| Compound | Space group | System | Theory | Result |
|---|---|---|---|---|
| Ni3Cd2Sn2 | C2/m | (110) surface, 7.7 Å film | DFT (PBE) | work function 4.2 eV |
| C2 Nb1 Ta1 (11-20) | P-6m2 | 7.4 Å film | DFT (LDA) | work function 4.4 eV |
| BP (boron monophosphide) | P6<sub>3</sub>/mmc | isolated sheet, 3 layers | DFT (LDA) | ionization energy 5.3 eV |
| HfTiO<sub>4</sub> (hafnium titanate) | Pmn2<sub>1</sub> | - | DFT (PBEsol) | volume 19 Å3/atom |